Simulation summary

r²SCAN+rVV10 run on orthorhombic AcLaO2Te [Pmmn] finished: total magnetic moment per atom = 0.00 μB/atom
r2SCAN run on rhombohedral HfN4SrZr2 [R-3m] finished: total magnetic moment per atom = 0.00 μB/atom
r2SCAN run on Cs3Ag [P63/mcm] finished: total magnetic moment per atom = 0.00 μB/atom
r2SCAN run on rhombohedral Al2Be3Pt [R3m] finished: total magnetic moment per atom = 0.00 μB/atom
r²SCAN+rVV10 run on tetragonal In2KSe4Tl [I422] finished: total magnetic moment per atom = 0.00 μB/atom
r2SCAN run on Bi8TiF6 [P4212] finished: total magnetic moment per atom = 0.00 μB/atom
r2SCAN run on Be16BC7 [P4/mmm] finished: total magnetic moment per atom = 0.00 μB/atom
r2SCAN run on tetragonal GaS3Sc4 [I4/mmm] finished: total magnetic moment per atom = 0.00 μB/atom
r2SCAN run on ε-Ag3Sn [Pmmn] finished: total magnetic moment per atom = 0.00 μB/atom
r2SCAN run on cubic BeIr2Se4 [Fd-3m] finished: total magnetic moment per atom = 0.00 μB/atom
r²SCAN+rVV10 run on orthorhombic RbSb9SnSr10 [Iba2] finished: total magnetic moment per atom = 0.00 μB/atom
r²SCAN+U run on trigonal FLi2O2V [P-3m1] (remark: the magnetic order is undecided) finished: total magnetic moment per atom = 0.00 μB/atom